Calculated properties

formula & symmetry & system & functional & remark & result \\
\hline
monoclinic HfO2 & P21/c & As on O's site, on the O site with 4 Hf neighbours at a mean 2.20 Å, net spin 0 μB at charge +5 and 1 μB at charge +4, in a metastable form at charge +5 & r2SCAN meta-GGA & it has rearranged away from the named sites; one charge is never the lowest (negative U); an unsure charge correction; the host also self-traps holes; such barriers missed their lab check, and real ones can be far lower & classical hole-capture energy barrier from the crossing of the configuration-coordinate curves, initial charge +4 0.15 eV \\
diamond cubic Si & Fd-3m & C on Si's site next to Zn on Si's site, net spin 1 μB at charge -1 and 0 μB at charge -2 & HISS & from an extrapolated curve; such barriers missed their lab check, and real ones can be far lower & classical hole-capture energy barrier from the crossing of the configuration-coordinate curves, initial charge -2 1.02 eV \\
β-Si3N4 & P63/m & P on Si's site, net spin 1 μB at charge -2 and 0 μB at charge -3 & r2SCAN meta-GGA & it has rearranged away from the named sites; one charge is never the lowest (negative U); such barriers missed their lab check, and real ones can be far lower & classical activation energy for electron capture at charge -2, from the CC diagram 0.03 eV; ΔE_b for e⁻ capture (Marcus), initial charge state -2 0.03 eV; Marcus barrier height for hole trapping at the defect with charge -3 1.54 eV \\
GaN & - & vacancy-hydrogen pair (V_N–H_i), overall spin moment 1 μB when the defect charge is +1, 0 μB when it is 0 & DD-r2SCAN & one charge is never the lowest (negative U); from an extrapolated curve; such barriers missed their lab check, and real ones can be far lower & classical activation energy for electron capture at charge +1, from the CC diagram 0.02 eV \\
InGaZnO4 & P2/m & N on O's site, with its cations ordered, on the O site with 2 Ga + 2 Zn neighbours at a mean 1.99 Å, net spin 1 μB at charge +2 and 2 μB at charge +1, in a metastable form at charge +1 & r2SCAN meta-GGA & one charge is never the lowest (negative U); a lower electronic state was found; one charge would lose its carrier to a band; from an extrapolated curve; such barriers missed their lab check, and real ones can be far lower & classical activation energy for electron capture at charge +2, from the CC diagram 0.32 eV; ΔE_b for e⁻ capture (Marcus), initial charge state +2 0.33 eV; Marcus barrier height for hole trapping at the defect with charge +1 0.67 eV \\
4H-SiC & - & interstitial hydrogen (H_i), overall spin moment 0 μB when the defect charge is +1, 1 μB when it is 0 & r2SCAN meta-GGA & a lower electronic state was found; one charge is never the lowest (negative U); one vibration describes it poorly; from an extrapolated curve; such barriers missed their lab check, and real ones can be far lower & classical activation energy for electron capture at charge +1, from the CC diagram 0.21 eV; ΔE_b for e⁻ capture (Marcus), initial charge state +1 0.17 eV; Marcus barrier height for hole trapping at the defect with charge 0 0.00 eV \\
alpha-quartz SiO2 & P3221 & interstitial N, net spin 1 μB at charge 0 and 0 μB at charge -1 & r2SCAN meta-GGA & such barriers missed their lab check, and real ones can be far lower & classical activation energy for electron capture at charge 0, from the CC diagram 0.11 eV; ΔE_b for e⁻ capture (Marcus), initial charge state 0 0.02 eV; Marcus barrier height for hole trapping at the defect with charge -1 0.37 eV \\
monoclinic ZrO2 & - & oxygen vacancy (V_O), at the O site with 3 Zr neighbors (average distance 2.09 Å), spin moment 1 μB in the +1 charge state and 0 μB in the 0 charge state, with the 0 charge state in a metastable structure & r2SCAN meta-GGA & such barriers missed their lab check, and real ones can be far lower & classical activation energy for electron capture at charge +1, from the CC diagram 0.00 eV; ΔE_b for e⁻ capture (Marcus), initial charge state +1 0.00 eV \\